Simulation summary

1. a-SiO2 (4.1 OH/nm²), triisobutylaluminium adsorbed, 1.45 nm² cell, gas at 10 Pa: transition-state theory on HSE06-D3(BJ)//r2SCAN+rVV10 (remark: not checked against measurements; one patch of a glass that a learned potential made; the slab has a lower form) log10 of the equilibrium fractional coverage by the intact molecule, ignoring reactions (250 °C) -1.2
2. a-Al2O3 (7.2 OH/nm²), isopropoxodimethylaluminium adsorbed on a full inhibitor layer of bis(dimethylamino)dimethylsilane (bound by SiMe2(NMe2)2 + H* → SiC4H12N* + C2H7N; 1.8 per nm²), 1.11 nm² cell, gas at 10 Pa: transition-state theory on HSE06-D3(BJ)//r2SCAN+rVV10 (remark: not checked against measurements; one patch of a glass that a learned potential made; the slab has a lower form; with estimated vibrations) log10 of the equilibrium fractional coverage by the intact molecule, ignoring reactions (250 °C) 0.0
3. NH2/NH-terminated amorphous Si3N4 (4.3 NH2/nm², 4.3 NH/nm²), MoO2Cl2 adsorbed on a full inhibitor layer of 2,2,6,6-tetramethyl-3,5-heptanedione (enol) (bound by Hthd + NH2* → C11H19O2* + NH3; 1.7 per nm²), 1.16 nm² cell, gas at 10 Pa: transition-state theory on HSE06-D3(BJ)//r2SCAN+rVV10 (remark: not checked against measurements; one patch of a glass that a learned potential made; the slab has a lower form; with estimated vibrations) log10 of the equilibrium fractional coverage by the intact molecule, ignoring reactions (400 °C) -9.9
4. pristine W(110), tetrakis(dimethylamido)hafnium adsorbed on a full inhibitor layer of 1,3-dimethylimidazol-2-ylidene (bound by IMe → C5H7N2* + ½ H2; 3.4 per nm²), less one molecule per cell,, 1.48 nm² cell, gas at 10 Pa: transition-state theory on r2SCAN+rVV10 (remark: not checked against measurements; with estimated vibrations) log10 of the equilibrium fractional coverage by the intact molecule, ignoring reactions (250 °C) -6.1
5. bare Ru(0001), (ethylcyclopentadienyl)(pyrrolyl)ruthenium adsorbed, 1.01 nm² cell, gas at 10 Pa: transition-state theory on optB88-vdW//r2SCAN+rVV10 (remark: not checked against measurements; crowded by its periodic images; the adsorbed molecule has a nearly broken bond) log10 of the equilibrium fractional coverage by the intact molecule, ignoring reactions (250 °C) 0.0